Calculated properties

| compound | space group | case | method | remark | result |
|---|---|---|---|---|---|
| monoclinic hafnia | P2_1/c, monoclinic | F at the O position, O sublattice position coordinated by 3 Hf atoms, mean separation 2.08 Å, total spin magnetization 1 μB (charge state 0), 0 μB (charge state -1) | DFT-HSE06 | from an extrapolated curve; such values missed their lab check | relaxation energy (charge -1, from the geometry of charge 0) 0.57 eV; Huang Rhys factor (charge -1, from the geometry of charge 0) 14 |
| Si(110) with one H on every top Si atom after H→F exchange of 9.6 per nm² | - | reaction H(surface) + 1/2 F2(g) → F(surface) + 1/2 H2(g), surface area of 1.25 nm² per cell | rev-vdW-DF2//r2SCAN+rVV10 | r2SCAN+rVV10 missed its lab check on metals | mean reaction energy (from zero up to this coverage) -3.62 eV |
| gaseous WCl5(NHMe)⁺ | - | doublet, cation of: pentachloro(methylamido)tungsten | ωB97X-D3(BJ) | the ion is at best metastable | largest Cl-W-N angle 179 degrees |
| interstitial carbon at an asymmetric 86° grain boundary in hexagonal close-packed ruthenium, boundary planes (8 -9 1 5)/(4 -3 -1 -15) | - | site ranked 17 of 84 by stability with a machine-learned interatomic potential (1 = most stable), 0.97 solute atoms/nm² | LAK + Landauer transport | the same calculation in r2SCAN missed its lab check on pure metals' clean boundaries | specific resistance added to the clean boundary's -0.019 fΩ m²; specific resistance 0.803 fΩ m²; mean electron reflection probability (incident from the (8 -9 1 5) grain) 53.9 %; mean electron reflection probability (incident from the (4 -3 -1 -15) grain) 59.9 %; Landauer conductance per area 0.7086 ×10¹⁵ S/m² |
| OH-terminated amorphous TiO2 (4.1 OH nm⁻²) | - | reaction O-H* + HfCp2Me2 → O-Hf(C5H5)Me2* + CpH (HfCp2Me2 = bis(cyclopentadienyl)dimethylhafnium), A = 1.46 nm² per cell | r2SCAN+rVV10 | not checked against measurements; one patch of a glass that a learned potential made | reaction energy (from the separated reactants to the adsorbed products) -1.30 eV; reaction energy (from the separated reactants to the separated products) -0.59 eV; reaction energy (from the separated reactants to the separated products, with the surface annealed) -0.70 eV; desorption energy of the gaseous product 0.71 eV |
| amorphous In-Ga-Zn oxide (In:Ga:Zn = 4:1:1) | - | O atom (of a hydroxyl; neighbours Ga at 2.00 Å (which has 6 O), In at 2.18 Å (6 O), In at 2.51 Å (6 O); H at 0.993 Å; 0.99 Å from the defect) at interstitial H (charge +1; as a hydroxyl; nearest metals Ga at 2.4 Å, In at 2.6 Å, In at 2.6 Å, In at 2.9 Å and Ga at 3.2 Å), 1 eV broadening, energy scale calibrated to ZnO's measured peak | r2SCAN with a full core hole | not checked against measurements; a learned potential made the glass | peak cross-section of the O K-edge absorption (1st of 3 peaks) 1.04 Mb; peak cross-section of the O K-edge absorption (2nd of 3 peaks) 1.12 Mb; peak cross-section of the O K-edge absorption (3rd of 3 peaks) 0.36 Mb |
| am-InGaZnO4 | - | H atom (neighbours Zn at 1.72 Å (which has 4 O), Ga at 1.77 Å (4 O); nearest O at 2.58 and 2.64 Å) at an O vacancy holding two H (charge +2; as one H on metal and a hydroxyl; the missing O was bonded to 2 Ga and 1 Zn; nearest metals Ga at 2.0 Å, Zn at 2.1 Å, Ga at 2.5 Å, Ga at 3.1 Å and In at 3.4 Å) | DFT-r2SCAN | such values missed their lab check, which had only other elements; a learned potential made the glass | quadrupole coupling C_Q of ²H 0.073 MHz; field-gradient asymmetry η 0.02 |
| InP (indium(III) phosphide) | F-43m, cubic | ISF lying in the (111) plane, spacing between periodic images d = 48 Å | DFT-r2SCAN | not checked against measurements; a shift away from the gap comes only from the repetition | calculated band gap narrowing -0.004 eV; valence band edge relative to the perfect crystal's 0.009 eV; conduction band edge relative to the perfect crystal's 0.013 eV |
| gas-phase ion-pair formation e⁻ + GaMe2 → GaMe⁺ + CH3⁻ + e⁻ | - | - | ωB97M-V//ωB97X-D3(BJ) | not checked against measurements | thermochemical threshold energy at 0 K 9.13 eV |
| H2O on unpassivated, bare Mo(110) | - | molecularly adsorbed at 0.89 per nm² | vdW-DF2 | the same calculation in r2SCAN+rVV10 missed its lab check; at best metastable, as a reacted form is lower in r2SCAN+rVV10 | adsorption energy (negative if bound) -0.52 eV |
| molybdenum at the coincidence-lattice interface of ruthenium (0001) with the nitrogen-terminated (111) face of TiN | - | 1 solute per 1.01 nm², 16:13 surface unit cell match, twist angle 13.9°, TiN strain 0.3% and 0.3% | DFT-r2SCAN | not checked against measurements; an idealized interface, with no sites tried inside the TiN | segregation energy from a substitutional site in bulk Ru (negative if bound) (most stable site) -1.00 eV |
| gaseous ZnH(NEtMe) | - | name: (ethylmethylamido)hydridozinc | binary-encounter-Bethe (BEB) theory on Hartree-Fock orbitals with an ωB97M-V threshold | not checked against measurements | total electron-impact ionization cross section at 8 eV 0.0697 Å²; total electron-impact ionization cross section at 10 eV 0.490 Å²; total electron-impact ionization cross section at 12 eV 0.941 Å²; total electron-impact ionization cross section at 15 eV 2.16 Å²; total electron-impact ionization cross section at 20 eV 4.96 Å²; total electron-impact ionization cross section at 30 eV 9.15 Å² |
| Cu(111) slab, initially bare, with F surface coverage of 1.5 atoms per square nanometre | - | removal of one surface atom as Cu(g), surface area of 0.66 nm² per cell | RPBE//r2SCAN+rVV10 | not checked against measurements; an upper bound | removal energy (at the easiest site found, with any ligands taken from the surface) 3.42 eV |
| Pca2₁ ZrO2 with Sc on 3.12% and Ta on 3.12% of the cation sites | - | fully relaxed at zero stress, one Zr30ScTaO64 special quasirandom structure, uniform switching path that exchanges the polar and spacer layers | r2SCAN+rVV10 | not checked against measurements | energy of the reversed state relative to the start, with the dopants left in place -0.3 meV per formula unit; spontaneous polarization (half the charge switched along c) 53.6 μC/cm² |
| dissociation step CHCHCHCCH(a) → CHCHCCH(a) + CH(a) on the Si-terminated (10-11) slab of hexagonal MoSi2 | - | - | RPBE//rev-vdW-DF2 | - | activation barrier from the adsorbed reactant 1.50 eV |
| a shorted capacitor of polar (Pca21) Hf0.5Zr0.5O2 (001) between RuAl(110) electrodes | - | 4 cation planes thick, ordered alloy, CsCl-type RuAl strained to fit the film, abrupt single-domain model, polarization counted from cubic fluorite, planes counted from the interface that the polarization points away from | r2SCAN+rVV10 | not checked against measurements | mean cation Bader charge in cation plane 1 2.50 e; mean cation Bader charge in cation plane 2 2.67 e; mean cation Bader charge in cation plane 3 2.66 e; mean cation Bader charge in cation plane 4 2.34 e |
| OH-terminated amorphous SiO2 (4.1 OH nm⁻²) | - | reaction O-H* + Hf(NMe2)4 → O-Hf(NMe2)3* + HNMe2 (Hf(NMe2)4 = tetrakis(dimethylamido)hafnium) at a full inhibitor layer of tris(dimethylamino)(methyl)silane (bound by SiMe(NMe2)3 + H* → SiC5H15N2* + C2H7N; 1.4 per nm²), less one molecule per cell,, A = 1.45 nm² per cell | rev-vdW-DF2//r2SCAN+rVV10 | not checked against measurements; one patch of a glass that a learned potential made; other bonds change too; the slab has a lower form | reaction energy (from the separated reactants to the adsorbed products) -2.66 eV; reaction energy (from the separated reactants to the separated products) -2.06 eV |
| dissociation of an isolated ZrOF2 molecule into ZrF2 and O⁻ upon capture of a free electron | - | - | r2SCAN-D4//ωB97X-D3(BJ) | not checked against measurements; a ground state's spin is unsure | thermochemical threshold energy at 0 K 5.98 eV |
| Fe + As system (two neutral atoms in free space) | - | screened-to-unscreened ratio of the internuclear potential, for the lowest state found | scalar-relativistic r2SCAN | not checked against measurements | screening function (0.6 Å apart) 0.0366; screening function (0.7 Å apart) 0.0254; screening function (0.8 Å apart) 0.0175; screening function (0.9 Å apart) 0.0119; screening function (1 Å apart) 0.00809; screening function (1.1 Å apart) 0.00545 |
| Zr + Pb system (two neutral atoms in free space) | - | lowest-energy state found, classical scattering from the repulsive branch, as a function of c.m. collision energy | scalar-relativistic LDA | not checked against measurements | momentum-transfer cross section (at 100 eV) 5.68 Å²; momentum-transfer cross section (at 300 eV) 3.62 Å²; momentum-transfer cross section (at 1000 eV) 2.07 Å²; momentum-transfer cross section (at 3000 eV) 1.14 Å² |
| Si4O5N2 in non-crystalline form | - | reaction Si-N + NH3 → Si-NH2 + H-N of one molecule with one Si-N bond, one representative 1.71 Å bond, attacked Si coordinated by 1 O and 3 N, leaving N by 3 Si at 113° and 119° to that bond | PBE0-D3(BJ) on r2SCAN+rVV10 geometries | barely checked against measurements; a learned potential made the glass; probably about 0.2 eV too low, to judge by coupled cluster on molecules; the attacked bond doesn't fully break | transition-state energy (relative to the free gas and the empty glass) 1.98 eV |
| gaseous Mo(allyl)(CO) | - | name: (allyl)(carbonyl)molybdenum | ωB97M-V//ωB97X-D3(BJ) | not checked against measurements; a ground state's spin is unsure | vertical ionization energy 6.69 eV; adiabatic ionization energy 6.28 eV; vertical electron affinity 0.76 eV; adiabatic electron affinity 0.81 eV; anion vertical detachment energy 0.81 eV |
| free-standing (01-11) film of 6 cation layers cut from hexagonal (P-3m1) La2O3 | - | indexed on a 3.9 × 3.9 × 6.1 Å cell, 2×1 cell, with 1 × (O replaced by 2 F) on each face per 55 Å² cell | r2SCAN+rVV10 | not checked against measurements; the k-mesh can miss a band edge | electron affinity (from the bulk band edge, mean of both faces) 1.69 eV |
| a shorted capacitor of polar (Pca21) Hf0.5Zr0.5O2 (111) between Ru(0001) electrodes | - | 6 cation planes thick, ordered alloy, hcp Ru strained to fit the film, abrupt single-domain model, polarization counted from cubic fluorite | RPBE on r2SCAN+rVV10 geometries | not checked against measurements | out-of-plane electric field in the film (negative if it opposes the polarization) 1.3 MV/cm |
| Si impurity replacing Hf at the 180° DW on (110) in the polar o-phase (Pca2_1) of Hf0.5Zr0.5O2 | - | with the tetragonal pattern reversed and the polar layers in register, cations ordered in planes that alternate along c, charge 0, defect at (0, 0, 0) of the non-polar parent's cell, one defect per 74 Å² of wall | r2SCAN+rVV10 | - | shortest bond of Si (at its best place at the wall) 1.70 Å; Bader charge of Si (at its best place at the wall) 3.29 e; shortest bond of Si (in its preferred domain) 1.71 Å; Bader charge of Si (in its preferred domain) 3.28 e |
| the aqueous equilibrium [Si(OH)4] + H4SiO4 ⇌ [Si(H3SiO4)(OH)3] + H2O | - | ligand, in any protonation state: silicate | PBE0-D3(BJ)/SMD//B3LYP-D4 with no outer waters | not checked against measurements, and ωB97M-V/SMD's mean absolute error on binding constants is 8.1 log units | log10 of the equilibrium constant at 25 °C 0.6 |
| a-In–Ga–Zn–O with cation ratio In:Ga:Zn = 10:1:1 | - | In atom (bonded to 5 O; 3.15 Å from the defect) at interstitial H (charge +1; as a hydroxyl; nearest metals In at 2.5 Å, In at 2.6 Å, In at 2.8 Å, In at 2.9 Å and In at 2.9 Å) | DFT-r2SCAN | not checked against measurements; a learned potential made the glass; the structure isn't a minimum in HSE06; includes a lasting rearrangement of the glass; without the cell's charged background, about 0.2 eV higher per unit of positive charge; with the core hole its sign may differ | initial-state In 1s binding-energy shift (relative to its element's mean in the defect-free film) -0.14 eV; initial-state In 1s binding-energy shift (relative to the same atom without the defect) -0.06 eV |
| Y2Si2O7 in non-crystalline form | - | reaction Y-O + HF → Y-F + H-O of one molecule with one Y-O bond, at one 2.26 Å bond picked for a low transition state and for a low product, with the attacked Y bonded to 8 O, and the leaving O to 1 Si and 2 Y at angles of 98° and 141° to the bond | r2SCAN+rVV10 | a learned potential made the glass; other bonds change too; the molecule falls apart with no barrier; the attacked bond doesn't fully break | zero-point correction to the reaction energy (from the free gas and the empty glass) 0.10 eV |
| a-In–Ga–Zn–O with cation ratio In:Ga:Zn = 2:2:1 | - | O atom (bonded to 2 Ga and 1 Zn at 1.86 to 2.01 Å) (the higher in coupling of 2 such), melt-quench model no. 1, without defects | r2SCAN with semicore states | such values missed their lab check; a learned potential made the glass | quadrupole coupling C_Q of ¹⁷O 6.12 MHz |
| SF4/RuAl(110) adsorption system with a bare substrate | - | molecularly adsorbed at 1.00 per nm² | r2SCAN+rVV10 | at best metastable, as a reacted form is lower in r2SCAN+rVV10 | net Bader charge on the adsorbate -0.04 e; work function change on adsorption -0.58 eV |
| gaseous Mg(EtCp)2⁻ | - | doublet, anion of: bis(ethylcyclopentadienyl)magnesium | ωB97X-D3(BJ) | the ion is at best metastable | Hirshfeld charge on the Mg atom 0.27 e; least positive Hirshfeld charge on one ethylcyclopentadienyl ligand -0.65 e; most positive Hirshfeld charge on one ethylcyclopentadienyl ligand -0.62 e; Hirshfeld spin population on the Mg atom 0.63; lowest Hirshfeld spin population on one ethylcyclopentadienyl ligand 0.17; highest Hirshfeld spin population on one ethylcyclopentadienyl ligand 0.19 |
| bare W(110) | - | tetrakis(dimethylamido)zirconium adsorbed on a full inhibitor layer of butanethiol (bound by BuSH → C4H9* + S* + ½ H2; 2.7 per nm²), less one molecule per cell,, 1.48 nm² cell, gas at 10 Pa | transition-state theory on optB88-vdW//r2SCAN+rVV10 | not checked against measurements; its electronic state is in doubt; with estimated vibrations | log10 of the equilibrium fractional coverage by the intact molecule, ignoring reactions (250 °C) -3.8 |